## dried amorphous SiO₂ substrate with exposed, strained silicon sites and 1.4 × 10¹⁴ free OH groups per cm², C atom (in CH3O; bonded to 3 H and O) of reacted SiPh(OMe)3 (split into C8H11O2Si (on O) and CH3O (on Si)), adsorbate coverage of 0.69 per nm²
HSE06 ΔSCF on r²SCAN+rVV10 geometries results
remark: not checked against measurements; one small patch, and a learned potential made the glass; the surface is metastable, as it has a lower form; other products may be lower
core-level C 1s binding-energy shift (relative to C bonded to 3 H and O in gaseous SiPh(OMe)3): -0.54 eV